Within r²SCAN molecular dynamics, the recoil ejection of Br from the surface of surface of amorphous InGaZnO4, initially bare, with 1.7 HBr per nm² added (1.16 nm² slab at 0 K, Br launched along the outward normal from 0.52 Å below the top atom, 1 bond to substrate Ga) (remark: not checked against measurements; a learned potential made the glass) is found to have an outward E_kin of Br after escape (estimate for 4.917 eV recoil) of 0.11 eV and an outward E_kin of Br after escape (estimate for 5.836 eV recoil) of 1.28 eV.